First-principles data

tetragonal K3O(NO2) in I4cm, (310)-oriented surface, K termination above K2O2, from the bulk band edges / r2SCAN meta-GGA / ionization potential: 2.20 eV